With DFT-PBEsol, we obtain for HfTiTl4Al6 (Amm2) a volume per atom of 20.2 Å³ per atom.
Calculations on Hf₂Ge (I4/mcm, No. 140) with SevenNet-l3i5 (machine-learned potential) yield a volume per atom of 19.4 Å³ per atom.